With PBEsol ΔSCF on r2SCAN+rVV10 geometries, we obtain for a Sb atom (in C2H5OSb; bonded to O, and to O of the surface) of the adsorbed product of the step O-Sb(OEt)2* + H → O-Sb(OEt)* + EtOH (earlier: Sb(OEt)3 binds at O-H and loses OEt as EtOH) on α-cristobalite SiO2 (101) with silanol number αOH = 4.9 nm⁻² (single silanols) (0.61 nm⁻² coverage) (remark: its lab check passed, but had no case like this; its calibration, in a metal, may not carry over; the product may have lower forms; less sure, as electrons probably drifted into a level that the hole pulls down; about the mean of a spin-split line) a Sb 3d5/2 binding energy (referenced to the vacuum level of the adsorbate-free surface, calibrated to one measured line) of 535.55 eV. Calculations on a Sb atom (in Cl2Sb; bonded to 2 Cl, and to N of the surface) of the adsorbed product of the step N-H* + SbCl3 → N-SbCl2* + HCl on NH2- and NH-covered beta-phase Si3N4(0001) (6.0 and 6.0 per nm², respectively) (0.67 nm⁻² coverage) with HSE06 ΔSCF on r2SCAN+rVV10 geometries (remark: its lab check passed, but had no case like this; its calibration, in a metal, may not carry over; the product may have lower forms; less sure, as electrons probably drifted into a level that the hole pulls down) yield a Sb 3d5/2 binding energy (referenced to the vacuum level of the adsorbate-free surface, calibrated to one measured line) of 534.92 eV.